Calculated properties

freestanding Hf0.5Zr0.5O2 membrane with (111) faces and 5 cation layers, derived from the centrosymmetric Pbcn polymorph, indexed using lattice parameters 4.9, 5.7 and 5.2 Å, alternating planes of hafnium and zirconium, uptake of 2 H2O per 48 Å² cell on each face by r2SCAN+rVV10 (remark: not checked against measurements; it may have no barrier to the lower form; only metastable) → energy measured from the monoclinic (P21/c) bulk and a reservoir of free H2O at 0 K 238.3 meV per cation, E − E_min (E_min: lowest energy found for this film) 65 meV per cation
a free-standing (101) film of 6 cation layers cut from tetragonal (P42/nmc) HfO2, indexed on a 3.6 × 3.6 × 5.2 Å cell, with 2 H2O taken up on each face per 45 Å² cell by r2SCAN+rVV10 (remark: not checked against measurements; it may have no barrier to the lower form; only metastable) → energy measured from the monoclinic (P21/c) bulk and a reservoir of free H2O at 0 K 222.1 meV per cation, E − E_min (E_min: lowest energy found for this film) 19 meV per cation